| compound | symmetry | case | functional | result |
|---|---|---|---|---|
| Sc2MoN4 | Fd-3m | - | r2SCAN | mass per unit volume 4.73 g cm⁻³; energy above the lowest-energy combination of other phases 120 meV atom⁻¹; atomization energy per atom 6.01 eV/atom |
| YScTe2Se2 | P-1 | - | HSE06 | calculated electronic band gap 0.65 eV |
| AgHgInSe<sub>3</sub> | C222<sub>1</sub> | temperature: 600, bands: hse06, carriers: electrons, doping: 19 | r²SCAN's bands fitted to HSE06's (with spin-orbit coupling) | E<sub>g</sub> of the adopted band structure in HSE06 with spin-orbit interaction 1.25 eV |
| InO<sub>4</sub>RbZn<sub>2</sub>(01-12) slab | R-3m | - | r2SCAN | surface formation energy 0.67 J m-2 |
| ordered AlTiTa<sub>0.625</sub>Nb<sub>0.375</sub>O<sub>6</sub> | P1 | - | Meep, on r²SCAN with the gap of HSE06 | WGP extinction ratio at 193 nm 48.8 dB; optical transmission through the wire-grid polarizer (WGP) at 193 nm 27 % |
| AsB<sub>2</sub>P | P-42c | - | HSE06 | average volume per atom 12.5 Å³ per atom |
| ScSe5 | Cmcm | - | r²SCAN+rVV10 | formation enthalpy -0.70 eV/atom |
| BeP<sub>2</sub>Si | Pca2<sub>1</sub> | temperature: 300 | Boltzmann equation in r²SCAN | isotropic average of the lattice thermal conductivity at 300 K at the r2SCAN level 92.0 W/m·K; minimum over directions of the lattice thermal conductivity κ<sub>l</sub> at 300 K from r2SCAN Boltzmann transport 82.02 W/m·K; κ<sub>L</sub>,max/κ<sub>L</sub>,min at 300 K (r2SCAN, BTE) 1.22; ⟨Γ/ω⟩ (phonon BTE, r2SCAN, 300 K) 0.24 %; coherence fraction κ<sub>C</sub>/(κ<sub>P</sub> + κ<sub>C</sub>) at 300 K from r2SCAN BTE calculations 0.32 % |
| EuS<sub>6</sub>Ta<sub>2</sub>W | Amm2 | temperature: 300 | r2SCAN | four-phonon contribution to the total scattering rate of heat-carrying phonons at 300 K (BTE, r2SCAN) 7.6 %; Λ at κ<sub>cum</sub>/κ<sub>L</sub> = 0.5 (r2SCAN phonon BTE, 300 K) 44.8 nm |
| NbSi2P4 | R3m | - | optB86b-vdW | magnetic moment 0.00 μB/atom |
| Mo3Re2Tc3 | R32 | - | r2SCAN | mass per unit volume 13.17 g cm⁻³; energy above the lowest-energy combination of other phases 36 meV atom⁻¹; atomization energy per atom 6.32 eV/atom; density of states at the Fermi level 0.84 per eV per atom |
| Li<sub>3</sub>PbSb<sub>3</sub>Te<sub>7</sub> | R3 | temperature: 600, bands: hse06, carriers: electrons, doping: 19 | r²SCAN's bands fitted to HSE06's (with spin-orbit coupling) | E<sub>g</sub> of the adopted band structure in HSE06 with spin-orbit interaction 0.60 eV |
| IrLa<sub>4</sub>O<sub>7</sub> | C2/m | - | r2SCAN | lowest plasma energy E<sub>p</sub> over electric-field directions 0.05 eV; intermediate principal plasma energy normalized to the largest 0.05; solar absorption efficiency of a flat surface 76 %; visible light transmittance of a film 10 nm thick 89 %; LSPR quality factor −ε′/ε″ (λ = 633 nm) 0.00; optical reflectivity at a wavelength of 633 nm 14 % |
| NdNi2Si2 | I4/mmm | (105) surface, no spin | PBEsol | electron work function 3.75 eV |
| Ba<sub>2</sub>BiLi<sub>2</sub>Te<sub>3</sub> | P-4m2 | - | a learned potential, on a structure that the potential relaxed and DFT didn't | MLIP-relaxed volume (no DFT relaxation) 30.85 Å³ per atom; energy of formation ΔE<sub>f</sub> from a machine-learned interatomic potential at the geometry optimized with that potential rather than DFT -1.379 eV/atom; ML-potential decomposition energy (negative if stable, structure relaxed by the potential and not by DFT) 122 meV atom⁻¹ |
| O<sub>2</sub>PbPt | Imma | - | r²SCAN+rVV10 | incompressibility 108 GPa |